Formula  Method  log₁₀(ρc in Ω·cm²)
Si-site Sb at the junction of amorphous Ti0.50(Si,Ge)0.50 with Si0.5Ge0.5 (sample no. 13, layer 5, site no. 1, local environment: 3 Ge, 1 Si)  a tunnelling model on r2SCAN (VASP, relaxed)  -9.52
Sn substituting for Si in atomic layer 1 (site 1, coordinated by 3 Ti, 2 Ge and 1 Si) in sample 3 of an amorphous Ti0.62(Si,Ge)0.38 contact on Si0.5Ge0.5  a tunnelling model on r2SCAN (VASP, unrelaxed)  -8.92
sample 3 of the junction between amorphous Mo0.33Si0.67 and the underlying Si with one Al atom in an interstice of the film (site 2, coordination shell of 1 Mo and 5 Si)  a tunnelling model on HSE06+SOC  -8.96
sample 4 of the contact of amorphous Ti0.33Si0.67 on silicon with Si replaced by In at plane 2, site 3 (4 Si neighbours)  a tunnelling model on HSE06 (our DFT code, unrelaxed)  -9.30
Ga for Si in plane 1 (site 1, with 3 Ge and 1 Si as neighbours) at a contact of amorphous Ti0.50(Si,Ge)0.50 on Si0.5Ge0.5, wide sample 10  a tunnelling model on HSE06+SOC  -9.06
a-Ti0.50(Si,Ge)0.50/Si0.5Ge0.5 contact sample #9 with As_Ge at film site #8 (6 Ti + 1 Ge coordination)  a tunnelling model on HSE06+SOC  -8.90
sample 11 of the a-Ti0.50(Si,Ge)0.50/Si0.5Ge0.5 contact stack with P in place of Si in the amorphous layer (site 4, coordination shell of 2 Ti, 1 Ge and 2 Si)  a tunnelling model on r2SCAN (VASP, relaxed)  -8.72
sample 3 of the contact of amorphous Ti0.33Si0.67 on silicon with Si replaced by Se at plane 2, site 1 (4 Si neighbours)  a tunnelling model on r2SCAN (our DFT code, unrelaxed)  -9.47
S for Ge in plane 1 (site 3, with 4 Ti, 1 Ge and 1 Si as neighbours) at a contact of amorphous Ti0.62(Si,Ge)0.38 on Si0.5Ge0.5, sample 4  a tunnelling model on r2SCAN (VASP, relaxed)  -8.97
sample 2 of the contact of amorphous Co0.50Si0.50 on silicon with Si replaced by P at plane 3, site 3 (4 Si neighbours)  a tunnelling model on HSE06 (our DFT code, unrelaxed)  -9.38
a-Ni0.50Si0.50/Si contact sample #3 with Si-site P in the film (site #10, neighbors 7 × Ni, 2 × Si)  a tunnelling model on r2SCAN (VASP, relaxed)  -8.82
S_Si at the a-Ti0.50Si0.50/Si contact (plane 4, site 8, 4 Si neighbours, wide sample 9)  a tunnelling model on HSE06 (VASP, unrelaxed)  -9.37